DFT results

formula, space group, theory, energy offset between the first and second valence bands [eV]
monoclinic Pb(OH)₂, Cm, DFT (r2SCAN), 0.48
WZ GaAs, -, DFT (r2SCAN), 0.00
monoclinic NbBr₃Cl, C2/m, r2SCAN+rVV10, 0.21
monoclinic sodium zinc fluoride (Na₂Zn₃F₈), C2/m, DFT (r2SCAN), 0.10
tetragonal lanthanum zinc titanium oxide (La₂ZnTi₂O₈), P-4m2, DFT (r2SCAN), 0.00
Cs2Sc2TiS6, C2/m, r2SCAN+rVV10, 0.00
monoclinic rubidium thallium selenide (RbTlSe₅), Cm, r2SCAN+rVV10, 0.64
ZnZrO3, R-3c, DFT (r2SCAN), 0.00
AlZrSbO6, P42nm, DFT (r2SCAN), 0.33
tetragonal ScSbO₄, I4₁md, DFT (r2SCAN), 0.35
monoclinic CsSO₃Cl, P2₁/c, DFT (r2SCAN), 0.00
orthorhombic C₃H₈ClNO₂, P2₁2₁2₁, r2SCAN+rVV10, 0.00